{"compound": "a-In–Ga–Zn–O with cation ratio In:Ga:Zn = 2:1:2", "system": "interstitial H (charge 0; as H on metal; nearest metals Zn at 1.7 Å, In at 2.0 Å, Zn at 3.1 Å, In at 3.2 Å and Ga at 3.3 Å)", "method": "HSE", "remark": "not checked against measurements; a learned potential made the glass; the structure isn't a minimum in HSE06", "energy of this form relative to the mean of the charge states either side, positive when it is never stable, counting only the hydride at -1 [eV]": 2.22}